r2SCAN shifted to the HSE06 gap predicts that BaCa(SO₄)₂ (P3̄m1, #164) has a refractive index at long wavelengths of 1.57, an electronic permittivity of 2.45, a refractive index at 589 nm of 1.58, a birefringence at long wavelengths of 0.015, a birefringence at 589 nm of 0.015 and a Abbe number of 77.